Simulation summary

a-InGaZnO$_{4}$ (low density, 5.53 g/cc) (undefected) was studied in LAK on r2SCAN geometries (remark: such values missed their lab check; a learned potential made the glass), where its mean size of the quadrupole coupling C_Q of ⁶⁷Zn (highest of 8 quenched samples) equals 27.2 MHz, its scatter (1σ) of the mean size of the quadrupole coupling C_Q of ⁶⁷Zn (over 8 quenched samples) equals 1.8 MHz, its mean size of the quadrupole coupling C_Q of ⁷¹Ga (mean over 8 quenched samples) equals 16.3 MHz, its mean size of the quadrupole coupling C_Q of ⁷¹Ga (lowest of 8 quenched samples) equals 14.5 MHz, its mean size of the quadrupole coupling C_Q of ⁷¹Ga (highest of 8 quenched samples) equals 17.6 MHz and its scatter (1σ) of the mean size of the quadrupole coupling C_Q of ⁷¹Ga (over 8 quenched samples) equals 1.0 MHz.